Calculated properties

Crystal & Functional & Remark & Thermochemical reaction threshold ΔE(0 K) [eV] \\
\hline
gas-phase AlCl⁺ production via e⁻ + AlCl(NiPr$_2$) → AlCl⁺ + NiPr$_2$ + 2e⁻ & CCSD(T)//ωB97X-D3(BJ) & not checked against measurements & 11.11 \\
gas-phase ion-pair formation e⁻ + MnCp(CO)(OH2) → MnCp(OH2)⁻ (as loosely held pieces) + CO⁺ + e⁻ & B2GP-PLYP-D3(BJ)//ωB97X-D3(BJ) & not checked against measurements; a ground state's spin is unsure; spin-contaminated & 13.58 \\